| Compound | Symmetry | Case | Functional | Result |
|---|---|---|---|---|
| FeCu7 intermetallic | Fm-3m | - | DFT-r2SCAN | electronic DOS in a window of about ±0.2 eV centered on the Fermi energy 0.823 states/eV per atom; spin polarization near E_F -64.09 %; maximum spin magnetic moment on a single atom 2.936 Bohr magnetons |
| TaNbSn4 intermetallic | I422 | +3% (110) biaxial strain | DFT-HSE06 | electronic DOS in a window of about ±0.2 eV centered on the Fermi energy 0.476 states/eV per atom; elastic strain energy 25.95 meV per atom; avg. in-plane stress (+ = tension) 5.919 GPa |
| SrMgPd2Hg intermetallic | I-4m2 | in the SrMgPd2Zn lattice | DFT-r2SCAN | electronic DOS in a window of about ±0.2 eV centered on the Fermi energy 0.335 states/eV per atom; Voigt–Reuss–Hill shear modulus 20.50 GPa; isotropic Young's modulus in the Voigt–Reuss–Hill (VRH) scheme 57.41 GPa; elastic constant C11 113.6 GPa; elastic constant C12 69.37 GPa; elastic constant C13 98.46 GPa |
| Pd2Si3 (palladium silicide) | P6_3/mmc | - | DFT-r2SCAN | electronic DOS in a window of about ±0.2 eV centered on the Fermi energy 0.252 states/eV per atom |
| RhNiAgIn3 intermetallic | Amm2 | -1% (001) biaxial strain | DFT-r2SCAN | electronic DOS in a window of about ±0.2 eV centered on the Fermi energy 0.401 states/eV per atom; avg. in-plane stress (+ = tension) -2.038 GPa |
| In2SnAs (indium tin arsenide) | P6_3/mmc | - | optPBE-vdW | electronic DOS in a window of about ±0.2 eV centered on the Fermi energy 0.473 states/eV per atom |
| InGeP | P6_3mc | -1.5% (11-20) biaxial strain | DFT (LDA) | electronic DOS in a window of about ±0.2 eV centered on the Fermi energy 0.409 states/eV per atom |
| Lu3PBi2 | P-3m1 | -0.75% (0001) biaxial strain | DFT-r2SCAN | electronic DOS in a window of about ±0.2 eV centered on the Fermi energy 0.192 states/eV per atom; elastic strain energy 1.479 meV per atom; avg. in-plane stress (+ = tension) -0.910 GPa |